DFT results

Ti4ZnC2As in P-6m2
functional: r²SCAN
Ti 3d orbital occupancy per atom: 2.9
occupied Ti 3d band center relative to the Fermi level: -2.34 eV
Zn 3d orbital occupancy per atom: 10
occupied Zn 3d band center relative to the Fermi level: -6.76 eV
C 2p orbital occupancy per atom: 3.4
occupied C 2p band center relative to the Fermi level: -3.40 eV

Sc$_{6}$Ni$_{16}$Ga$_{7}$ in Fm-3m
functional: r²SCAN
Ga 4p orbital occupancy per atom: 2.8
occupied Ga 4p band center relative to the Fermi level: -3.56 eV